Calculated properties

* Tl2GeF6 (space group Fm-3m), (110) surface, 12.0 Å film: WC E$_{vac}$ − E$_{VBM}$ 7.77 eV
* monoclinic Na$_{3}$BiO$_{4}$ (space group P2/c, #13), (010)-oriented surface, 13.4 Å slab: GGA-PBEsol E$_{vac}$ − E$_{VBM}$ 4.74 eV
* Al5P2As2Sb (space group Cm), (010) surface, 4.0 Å film: HSE12s E$_{vac}$ − E$_{VBM}$ 6.14 eV
* KBH4 (space group P42/nmc), (001) surface, 6.5 Å film: GGA-PBEsol E$_{vac}$ − E$_{VBM}$ 6.60 eV
* hexagonal LiBaBi (space group P6$_{3}$/mmc, #194), (11$\bar{2}$0)-oriented surface, 12.4 Å slab: revTPSS E$_{vac}$ − E$_{VBM}$ 3.25 eV
* Y4AlCl5 (010) surface (space group C2/m), 3.7 Å thick film: r²SCAN E$_{vac}$ − E$_{VBM}$ 3.02 eV
* CuGeO$_{3}$, two-dimensional (2D) nanosheet: r²SCAN+rVV10 E$_{vac}$ − E$_{VBM}$ 6.92 eV
* imiterite (Ag$_{2}$HgS$_{2}$), (010)-oriented surface, 3.9 Å slab: r²SCAN E$_{vac}$ − E$_{VBM}$ 5.56 eV
* tetragonal Ba$_{2}$InO$_{3}$Cl (space group P4/nmm, #129), (100)-oriented surface, 10.5 Å slab: r²SCAN E$_{vac}$ − E$_{VBM}$ 4.65 eV
* alpha-Na$_{2}$UO$_{4}$, (100)-oriented surface, 14.2 Å slab: r²SCAN E$_{vac}$ − E$_{VBM}$ 5.97 eV
* CaAg2S2 (space group P-3m1), (11-20) surface, 8.3 Å film: HISS E$_{vac}$ − E$_{VBM}$ 5.49 eV
* rhombohedral CrCl$_{3}$ (space group R$\bar{3}$, #148), two-dimensional (2D) nanosheet, layer count 2: vdW-DF-cx E$_{vac}$ − E$_{VBM}$ 6.60 eV
* Hf2ZrSiC4 (space group P3m1), (11-20) surface, 8.7 Å film: GGA-PBEsol E$_{vac}$ − E$_{VBM}$ 3.61 eV
* monoclinic CsAuSe$_{3}$ (space group C2/c, #15), (010)-oriented surface, 13.1 Å slab: GGA-PBEsol E$_{vac}$ − E$_{VBM}$ 5.08 eV
* trigonal SrPtWO$_{6}$ (space group P312, #149), (11$\bar{2}$0)-oriented surface, 7.9 Å slab: GGA-PBEsol (remark: doubtful: a missing or small moment may come from starting with too little spin, or none) E$_{vac}$ − E$_{VBM}$ 5.65 eV
* KAgC2 (space group P4/mmm), (110) surface, 12.0 Å film: r²SCAN+rVV10 E$_{vac}$ − E$_{VBM}$ 5.28 eV